Q: What does r²SCAN on HSE06 geometries give for substitutional Cl in elemental silicon-I (charge +2, spin 1/2, about C2v symmetry, nucleus: Si with 4 Si at 2.35 to 2.36 Å, 3.89 Å from the atom with the most spin, mean of 2 alike)?
A: The Voronoi spin population of the atom is 0.005 electrons.